First-principles data

1. monoclinic GaScN2 in C2/m, no. 12: SevenNet-0 (machine-learned potential) frequency of the lowest Γ-point optical mode (negative values denote imaginary frequencies) 112.2 1/cm
2. CaC4Se4 in I41/amd: BEEF-vdW frequency of the lowest Γ-point optical mode (negative values denote imaginary frequencies) -37.29 1/cm
3. Ta3Cr2 in I4/mmm: PET-OMat-S (machine-learned potential) frequency of the lowest Γ-point optical mode (negative values denote imaginary frequencies) 63.68 1/cm
4. tetragonal Sc2PtAg in P4/mmm, no. 123: PET-OMat-S (machine-learned potential) frequency of the lowest Γ-point optical mode (negative values denote imaginary frequencies) 71.60 1/cm
5. tetragonal ZrHfZn in I4mm, no. 107, in the unit cell of ZrTiZn: DFT-r2SCAN frequency of the lowest Γ-point optical mode (negative values denote imaginary frequencies) 149.0 1/cm
6. monoclinic SOCl2 in P2_1/m, no. 11, pressure: 1 GPa: rVV10 frequency of the lowest Γ-point optical mode (negative values denote imaginary frequencies) 52.58 1/cm
7. orthorhombic TaTiCN in Imm2, no. 44: MACE-MPA-0 (machine-learned potential) frequency of the lowest Γ-point optical mode (negative values denote imaginary frequencies) 134.3 1/cm
8. trigonal Al3P2As in P3m1, no. 156, pressure: 3 GPa: DFT-PBEsol frequency of the lowest Γ-point optical mode (negative values denote imaginary frequencies) 70.89 1/cm, lattice thermal conductivity (κxx + κyy + κzz)/3 at 300 K 44.82 W/(m K), lattice thermal conductivity perpendicular to the c axis at 300 K 50.18 W/(m K), lattice thermal conductivity κL along c at 300 K 34.10 W/(m K), κl,avg (300 K, no isotope scattering) 44.82 W/(m K)
9. TiSiC2 in P-4m2, +1.6% uniaxial strain along [100]: DFT-r2SCAN frequency of the lowest Γ-point optical mode (negative values denote imaginary frequencies) 274.2 1/cm, lattice thermal conductivity (κxx + κyy + κzz)/3 at 300 K 99.76 W/(m K), lattice thermal conductivity perpendicular to the c axis at 300 K 115.7 W/(m K), lattice thermal conductivity κL along c at 300 K 67.95 W/(m K), κl,avg (300 K, no isotope scattering) 110.6 W/(m K)
10. B19 TiPd in Pmma, no. 51: HISS frequency of the lowest Γ-point optical mode (negative values denote imaginary frequencies) 78.80 1/cm
11. Mg4ZnO5 in I4/mmm: PET-OMat-S (machine-learned potential) frequency of the lowest Γ-point optical mode (negative values denote imaginary frequencies) 127.8 1/cm, lattice thermal conductivity (κxx + κyy + κzz)/3 at 300 K 14.61 W/(m K), lattice thermal conductivity perpendicular to the c axis at 300 K 16.62 W/(m K), κl,avg (300 K, no isotope scattering) 15.11 W/(m K)
12. tetragonal Y8Si5C in I-4, no. 82, +2.4% (001) biaxial strain: DFT-r2SCAN frequency of the lowest Γ-point optical mode (negative values denote imaginary frequencies) 47.43 1/cm